DFT results

Task: estimate the PBEsol ΔSCF on r²SCAN geometries result for a substitutional Sn impurity neighboring a substitutional C impurity in germanium-I (at the measured lattice, charge 0, atom: Ge with 1 C at 2.08 Å and 3 Ge at 2.48 to 2.50 Å, 2.1 Å from the defect) (remark: such values missed their lab check; one k-point can split like atoms by about 0.3 eV).
Answer: core-level Ge 2p binding-energy shift (relative to the perfect crystal) 0.30 eV